Compound & Symmetry & System & Method & Calculated E_gap [eV] & measured \\
\hline
C18Br6 & No. 43 & - & HSE06+D3(BJ) & 2.24 & - \\
Mg3CdPbSeTe4 & Cm & on the lattice of Mg3CdHgSeTe4 & HSE06 & 2.10 & - \\
BaCo6As2 & No. 123 & (001) in-plane biaxial strain of +2.4% & r2SCAN & 0.00 & - \\
AlSiSb & No. 156 & (11-20) in-plane biaxial strain of +3% & M06-2X & 2.17 & - \\
In5GaAl2N2P6 & Cm & -2% uniaxial strain along [001] & HSE06 & 0.00 & - \\
SbS2 & C2/m & started as C2 & HSE06+D3(BJ) & 1.70 & - \\
FeCo3Ni3 & No. 176 & (0001) in-plane biaxial strain of -1.2% & PBEsol+DMFT & 0.00 & - \\
AuHg2AlSe4 & No. 121 & - & HSE06 & 0.37 & - \\
ordered Mg0.5Zn0.5SnP2O8 & No. 12 & (001) in-plane biaxial strain of +3% & HSE06 & 4.54 & - \\
TiSnS2Se2 & No. 164 & at the lattice parameters of TiPtS2Se2 & vdW-DF-cx & 0.00 & - \\
HoFe3Cu2 & No. 191 & - & HSE06 & 0.00 & - \\
SrNi2P2 & I4/mmm & - & rSCAN & 0.00 & SrNi2P2 (phase not stated): band gap = 0 eV (a metal, no gap) \\
Sc4Ag2HgAl & No. 166 & - & PBEsol & 0.00 & - \\
PdS6Br2 & No. 2 & - & LDA & 0.84 & - \\
ordered GaTe0.5S0.5 & No. 123 & P = 2 GPa & rSCAN & 0.00 & - \\
In2CoSn & F-43m & - & BEEF-vdW & 0.00 & - \\
B20 MnSi & P213 & +1.5% uniaxial strain along [001], other dimensions held & r2SCAN & 0.00 & unstrained MnSi (P213): band gap = 0 eV (a metal, no gap) \\
Pt3Se4Te2 & No. 8 & P = 4.5 GPa & LDA & 0.00 & - \\
Na4SrCSe & No. 187 & - & r2SCAN & 0.00 & - \\
ordered Cs1.5Rb1.5Bi & No. 156 & (0001) in-plane biaxial strain of -1.6% & r2SCAN & 0.19 & - \\
ordered In0.75Ga0.25P0.25As0.75 & No. 160 & P = 4 GPa & r2SCAN & 0.25 & - \\
Pd3AuSn6 & R-3m & - & HSE06 & 0.00 & - \\
SiO2 & I41/amd & - & DD-RSH-CAM & 11.83 & SiO2 (α-quartz, P3121): band gap = 8.9 eV \\
W3TaB4 & No. 38 & - & r2SCAN & 0.00 & - \\
Ta2WN3 & P3 & -4.5% biaxial strain in the (0001) plane, other dimensions held & r2SCAN+rVV10 & 0.00 & - \\
ordered MgTe0.375Se0.625 & No. 8 & - & LDA & 1.69 & - \\
LiBiOSe & No. 129 & - & HSE12 & 2.24 & - \\
Cu7Cd & No. 225 & P = 20 GPa & M06-SX & 0.00 & - \\
Al4SnSb2Se & No. 121 & at the lattice parameters of Ga4SnSb2Se & HSE12s & 1.48 & - \\
InB2NSb2 & No. 156 & at the lattice parameters of GaB2NSb2 & r2SCAN & 0.00 & - \\
TaNi7 & No. 12 & AFM, alternating (010) planes & r2SCAN & 0.00 & - \\
LiNiO6I & No. 149 & - & LDA+U & 1.21 & - \\